DFT results

crystal, space group, method, remark, total energy with respect to the P4/mbm structure [meV per atom]
LaFeO3, "Imma, no. 74", LAK, doubtful: it includes the strain energy of another functional's geometry, -36.63